| crystal | symmetry | system | functional | remark | result |
|---|---|---|---|---|---|
| amorphous Al$_{2}$O$_{3}$ layer on beta-Ga$_{2}$O$_{3}$($\bar{2}$01) | - | O atom (bonded to 3 Al at 1.78 to 1.93 Å; 2.3 Å from the defect's centre; 4.6 Å into the amorphous Al2O3 from the other interface) at an O vacancy (charge 0; 5.4 Å into the amorphous Al2O3 from the interface) in a stack | HSE06 ΔSCF | atoms' shifts narrowly missed their lab check; one small model of the interface; the glass has partly ordered | ΔBE (O 1s, same atom, with defect minus without) -0.53 eV |
| a-InGaZnO (In:Ga:Zn = 10:1:1) | - | O atom (of a hydroxyl; neighbours In at 2.14 Å (which has 5 O), In at 2.20 Å (6 O); H at 0.977 Å; 0.98 Å from the defect) at interstitial H (charge +1; as a hydroxyl; nearest metals In at 2.6 Å, Ga at 2.7 Å, In at 2.7 Å, In at 3.3 Å and In at 3.4 Å), broadening = 1 eV, energy calibrated to expt. ZnO peak | r²SCAN with a full core hole | such values missed their lab check; a learned potential made the glass; includes a lasting rearrangement of the glass | E$_{onset}$ (O K-edge, σ = 0.25 Mb) 532.87 eV; center of mass of the O K-edge XAS spectrum between 528 and 548 eV 538.95 eV; O K-edge XANES peak energy (peak 1 of 3) 536.5 eV; energy of the 2nd of 3 maxima in the oxygen K-edge X-ray absorption spectrum 538.9 eV; position of the 3rd of 3 oxygen K-edge X-ray absorption peaks 545.7 eV |
| InP | No. 216 | ordered alloy with Si on 1 of 8 In sites, electrically neutral F$\bar{4}$3m cell of In$_{7}$SiP$_{8}$, tensile test along [111], fully relaxed apart from the imposed strain | RPBE | not checked against measurements; earlier instabilities weren't tested | ideal tensile strength (first maximum of the true stress) 8.69 GPa; engineering strain corresponding to the ideal tensile strength 16.2 %; ideal tensile strength change (σ$_{alloy}$ − σ$_{host}$)/σ$_{host}$ -6.5 % |
| Σ7 (111) twist GB in fcc Cu containing B | - | solute coverage 0.86 atoms/nm² | DFT-PBEsol | the same calculation in r2SCAN missed its lab check | impurity segregation energy at its preferred segregation site, relative to its preferred site in bulk copper (negative if bound) -0.61 eV |
| β-Si$_{3}$N$_{4}$(0001) slab capped with 6.0 NH$_{2}$/nm² and 6.0 NH/nm² | - | etch step (*N)SiF3 + PF3(g) → *N(PF2) + SiF4(g) (PF3 breaking the last Si-N back bond; once the site has reacted with 2 HF), simulation box with 1.50 nm² in-plane area | transition-state theory on r²SCAN+rVV10 | this method missed its lab check on barriers | decadic logarithm of the barrier-crossing frequency per vacant site in s⁻¹ from the gas at 1 Torr and 25 °C -26.3; decadic logarithm of the barrier-crossing frequency per vacant site in s⁻¹ from the gas at 1 Torr and 250 °C -14.8; decadic logarithm of the barrier-crossing frequency per vacant site in s⁻¹ from the gas at 1 Torr and 600 °C -8.5; log10 of the forward rate constant (s⁻¹) at 25 °C, starting from the adsorbed reactant -20.9; log10 of the forward rate constant (s⁻¹) at 250 °C, starting from the adsorbed reactant -7.2; log10 of the forward rate constant (s⁻¹) at 600 °C, starting from the adsorbed reactant 0.1 |
| single N atom adsorbed on clean MgO(100) | - | - | rev-vdW-DF2 | not checked against measurements | adsorption energy referenced to the isolated gas-phase atom (negative if bound) -1.189 eV |
| an Al vacancy near the interface of pseudomorphic Al0.5Ga0.5N on GaN(0001) | - | 4.1 Å into the Al0.5Ga0.5N from interface 1, the Ga face, (0001), of GaN against Al0.5Ga0.5N, at a site bonded to 4 N | DFT-HSE06 | one site in one model | M$_{tot}$ (spin) for charge state 0 3 μ_B; d(N–N), shortest across the vacancy in the 0 charge state 3.44 Å; Hirshfeld spin moment of the N atom carrying the most spin, charge state 0 0.62 μ_B |
| HCOOH on acac-precovered Ru(10$\bar{1}$5) (1.8 acac/nm²) | - | 1.69 nm² cell, acac: acetylacetonate | optB88-vdW//rev-vdW-DF2 | the same calculation in rev-vdW-DF2 missed its lab check on clean surfaces | adsorption energy E$_{ads}$ (negative = bound) -1.47 eV |